Simulation summary

Within r2SCAN+rVV10, C12H8BrFO (Cc) is found to have an electron DOS effective mass of 5.3 m₀, a conduction-band effective DOS at 300 K of 3.1e+20 per cm³, an energy difference between the first and second conduction bands of 0.05 eV, an effective mass (holes) of 5.8 m₀, a hole density-of-states effective mass of 7.0 m₀ and a Nv at 300 K of 4.7e+20 per cm³.

CrFe7 (I4/mmm) was studied in r2SCAN, where its bulk modulus B0 equals 153 GPa.

Within r2SCAN, Pd6AgAl (P4/mmm) is found to have a palladium 4d occupation number per atom of 9.4, a normalized first moment of the occupied Pd 4d projected density of states about EF of -2.58 eV, a silver 4d occupation number per atom of 9.8, a normalized first moment of the occupied Ag 4d projected density of states about EF of -4.43 eV, an aluminum 3p occupation number per atom of 1.9 and a normalized first moment of the occupied Al 3p projected density of states about EF of -3.93 eV.

Within r2SCAN, NbRuGa (P-62m) is found to have a Nb-4d N(EF) per eV per Nb atom of 0.71, a Ru-4d N(EF) per eV per Ru atom of 0.40, a Ga-4s N(EF) per eV per Ga atom of 0.015 and a Ga-4p N(EF) per eV per Ga atom of 0.16.

VCr2Ir5 (Immm) was studied in r2SCAN, where its shear modulus of elasticity equals 189 GPa, its modulus of elasticity equals 466 GPa, its lateral contraction ratio ν equals 0.23, its ρ equals 16.9 g/cc, its K equals 289 GPa and its universal anisotropy factor AU equals 0.48.

Within r2SCAN, Mg2HfAl5 (I4/mmm) is found to have a density of states at the Fermi level with spin-orbit coupling of 0.34 per eV per atom and a SOC-corrected cohesive energy of 3.61 eV atom⁻¹.

Within r2SCAN + spin-orbit coupling, La6Sb4O12Se3 (Fd-3m) is found to have a VB spin splitting of 0.00 meV, a valence-band spin-splitting coefficient α of 0.00 eV Å, a spin-orbit-induced spin splitting in the conduction band of 0.00 meV and a linear spin-splitting coefficient of the conduction band of 0.00 eV Å.

Within r2SCAN, Sm2OSeF2 (P63/m) is found to have a volume per atom of 17.1 Å^3/atom.

C3H9Br2N (P21/c) was studied in r2SCAN+rVV10, where its electron DOS effective mass equals 4.0 m₀, its conduction-band effective DOS at 300 K equals 2e+20 per cm³, its energy difference between the first and second conduction bands equals 0.00 eV, its effective mass (holes) equals 8.2 m₀, its hole density-of-states effective mass equals 13 m₀ and its Nv at 300 K equals 1.2e+21 per cm³.

Within r2SCAN, CaAuInGa (Cmc21) is found to have a maximum ρλ over the transport axes of 30.4 ×10⁻¹⁶ Ω m².

Within r2SCAN shifted to the HSE06 gap, Ag3NbI2F6 (C2/m) is found to have a zero-frequency electronic refractive index of 1.90, an optical dielectric constant of 3.61, a n at 589 nm of 1.96, an optical anisotropy Δn in the long-wavelength limit of 0.115, a refractive-index anisotropy at 589 nm of 0.127 and an Abbe number of 22.

KHgCdCl5 (C2/c) was studied in r2SCAN+rVV10, where its avg. Bader charge (K) equals 0.88 e, its avg. Bader charge (Hg) equals 0.89 e, its avg. Bader charge (Cd) equals 1.23 e and its avg. Bader charge (Cl) equals -0.60 e.

RbKFe2S4 (C2) was studied in r2SCAN, where its Curie temperature (Tc) equals 296 K, its T_ord (mean field) equals 2020 K, its Weiss temperature equals -2340 K and its magnon energy bandwidth equals 240 meV.

Within r2SCAN, RbEuBeF6 (P21/m) is found to have a calculated band-gap energy of 1.02 eV.

Within r2SCAN, Ti6NiZn5 (Immm) is found to have a titanium 3d occupation number per atom of 3.2, a normalized first moment of the occupied Ti 3d projected density of states about EF of -1.62 eV, a nickel 3d occupation number per atom of 8.7, a normalized first moment of the occupied Ni 3d projected density of states about EF of -2.73 eV, a zinc 3d occupation number per atom of 9.9 and a normalized first moment of the occupied Zn 3d projected density of states about EF of -7.43 eV.

Within r2SCAN, Ta6PtSb (Pm-3) is found to have a tantalum 5d occupation number per atom of 4.1, a normalized first moment of the occupied Ta 5d projected density of states about EF of -2.36 eV, a platinum 5d occupation number per atom of 8.7, a normalized first moment of the occupied Pt 5d projected density of states about EF of -4.34 eV, an antimony 5s occupation number per atom of 1.4 and a normalized first moment of the occupied Sb 5s projected density of states about EF of -11.24 eV.